Within GGA-PBEsol, a P substitutional on Te (P_Te) (4-fold site) in Pt4AgTe8 (I-4m2) (1/16 substitution) is found to have a density of states within about 0.4 eV of the Fermi level of 0.377 states/eV per atom.